DFT results

a pristine Sn-Al bond near the interface of non-crystalline Al$_{2}$O$_{3}$ on SnO(001) (z = 0.7 Å into SnO, with z = 0 at interface 1, site surrounded by 1 Al and 4 O nearest neighbours) was studied in TASK (remark: one site in one model; shallow levels aren't counted), where its charge state stable throughout the band gap of SnO equals 0.00 e.